DFT results

hafnium silicide (Hf2Si) (I4/mcm), Ni at the Hf position (Ni(Hf)), doped with 25% nickel | AM05 | electronic DOS in a window of about ±0.4 eV centered on the Fermi energy: 0.705 states/eV per atom